| Formula | Symmetry | Case | Theory | Remark | E<sub>vac</sub> − E<sub>F</sub> [eV] |
|---|---|---|---|---|---|
| HfCrP | Pnma | (001) surface, 7.5 Å film | DFT-r2SCAN | doubtful | 4.0 |
| ZrTiAg intermetallic | - | (101) thin film, ≈10 Å thick, Ag → Zn substitution at the outermost Ag sites | optB88-vdW | - | 3.3 |
| MgCoZn12 | C2/m | (110) surface, 11.7 Å film | DFT-PBEsol | - | 4.4 |
| TaVN (tantalum vanadium nitride) | P3m1 | (11-20) facet, d<sub>slab</sub> = 6.0 Å | r²SCAN+SOC | - | 3.7 |
| Ir<sub>4</sub>InSe<sub>8</sub> (iridium indium selenide) | F-43m | (001) facet, d<sub>slab</sub> = 15.9 Å | DFT-PBEsol | - | 5.1 |
| LaIrAl<sub>3</sub> intermetallic | I4mm | (100) facet, d<sub>slab</sub> = 6.4 Å | DFT-r2SCAN | - | 3.8 |
| Sc5Ru4Au | P4/mmm | (110) surface, 4.5 Å film | DFT-PBEsol | - | 3.4 |
| Ca2LaAu2 | - | (101) film, about 8 Å thick (on the ordered crystal's own axes), with Ba for the outermost Ca | HSE12s | doubtful: this k-mesh is coarse for a metal | 2.5 |
| Zr2AuAg | P4mm | (110) surface, 9.8 Å film | BEEF-vdW | - | 4.3 |
| RuCo<sub>3</sub> intermetallic | P-6m2 | (11-20) facet, d<sub>slab</sub> = 7.7 Å | DFT (LDA) | - | 4.8 |
| Ta<sub>2</sub>TiPt<sub>2</sub>Se<sub>10</sub> (tantalum titanium platinum selenide) | Cm | atomically thin sheet, N = 2 layers | DFT (LDA) | - | 5.4 |
| FeAuSb4 | P21/c | (010) surface, 12.8 Å film | DFT-PBEsol | - | 4.2 |
| Co<sub>2</sub>Si<sub>3</sub> (cobalt silicide) | - | (0001) thin film, ≈9 Å thick, Si → Al substitution at the outermost Si sites | TM | - | 4.0 |
| HfTiSe<sub>3</sub>Te | Pm | atomically thin sheet, 1 ML | DFT (LDA) | doubtful | 5.3 |
| Au<sub>5</sub>Al intermetallic | P-62m | (10-10) facet, d<sub>slab</sub> = 17.2 Å | DFT-HSE06 | - | 4.7 |
| Sc<sub>5</sub>Se<sub>4</sub>S (010) surface | Immm | d<sub>slab</sub> = 8.0 Å | DFT-HSE06 | - | 2.8 |